Computed values

[LAK] ilmenite-type MgGeO3, Pt on the Mg site (Pt_Mg), 1 out of 8: onset of strong absorption (10 per μm) = 4.873 eV, reflectance at 589 nm = 9.430 %, refractive index at 589 nm = 1.886, extinction coefficient at 589 nm = 0.000, refractive index at 193 nm = 2.026, extinction coefficient at 193 nm = 0.352